Computed values

monoclinic ZrO2 (P21/c), interstitial Zr, charge -1, spin 1/2, about C1 symmetry, nucleus: Zr with 7 O at 2.10 to 2.36 Å and 1 Zr at 2.63 Å, 5.11 Å from the atom with the most spin
functional: r2SCAN on HSE06 geometries
remark: not checked against measurements
quadrupole interaction constant eQV_zz/h for zirconium-91: 40.2 MHz